Computed values

crystal & space group & case & functional & remark & substitution energy [eV] \\
\hline
MgAg$_4$Al$_2$ intermetallic & R-3m & magnesium-site indium ($\mathrm{In_{Mg}}$), 1 of 4 replaced & GGA-PBEsol & - & 0.86 \\
CNNbZr & Pmm2 & nitrogen-site oxygen ($\mathrm{O_{N}}$) (next to 4 Nb and 2 Zr), 1 of 8 replaced & r2SCAN+rVV10 & - & -1.74 \\
NbW4CN4 & P3m1 & O substituting for N (site 2 of 4), 1 in 16 & LDA & doubtful: it includes the strain energy of another functional's geometry & -0.21 \\
barium tantalum ruthenium arsenide BaTaRuAs$_2$ & I-4m2 & arsenic-site gallium ($\mathrm{Ga_{As}}$), 1 of 10 replaced & GGA-PBEsol & - & 1.24 \\
montroydite (mercuric oxide) & - & mercury-site germanium ($\mathrm{Ge_{Hg}}$), 1 of 16 replaced & LDA & doubtful: it includes the strain energy of another functional's geometry & -2.22 \\
Sr2CoReO6 & P21/c & N substituting for O (site 1 of 3), 1 in 24 & r2SCAN+rVV10 & not the ground state; doubtful: it includes the strain energy of another functional's geometry & 2.63 \\
Mg3V2O8 & Cmce & Nb substituting for V, 1 in 4 & BEEF-vdW & doubtful: it includes the strain energy of another functional's geometry & -0.93 \\
HoNi4Au & F-43m & lutetium substituting for holmium, 1 of 4 replaced & SevenNet-0 (machine-learned potential) & - & -0.09 \\
Sr$_3$Ag$_8$In$_3$ intermetallic & C2/m & indium-site tin ($\mathrm{Sn_{In}}$) (next to 6 Ag and 2 In), 1 of 6 replaced & GGA-PBEsol & - & -0.07 \\
wurtz-stannite Cu$_2$MgSe$_4$Si & - & copper-site gold ($\mathrm{Au_{Cu}}$), 1 of 8 replaced & HSE & - & 0.86 \\
Cu$_2$SbTe$_3$ & Cc & copper-site cobalt ($\mathrm{Co_{Cu}}$) (site 1 of 2), 1 of 12 replaced & r2SCAN+rVV10 & doubtful: it includes the strain energy of another functional's geometry & 0.64 \\
lead diselenide & I4/mcm & lead-site gold ($\mathrm{Au_{Pb}}$), 1 of 8 replaced & SCAN+rVV10 & doubtful: it includes the strain energy of another functional's geometry & 1.95 \\
Al4As3Sb & I-42m & Sn substituting for Sb, 1 in 4 & r²SCAN & - & 1.62 \\
YAl & Pm-3m & Ta substituting for Y, 1 in 16 & GGA-PBEsol & - & 2.07 \\
Ti$_6$Rh$_7$Al$_{16}$ intermetallic & Fm-3m & rhodium-site cobalt ($\mathrm{Co_{Rh}}$) (site 1 of 2), 1 of 7 replaced & r²SCAN & - & 1.40 \\
SnZrCl6 & R-3 & Ag substituting for Sn, 1 in 4 & GGA-PBEsol & - & 2.35 \\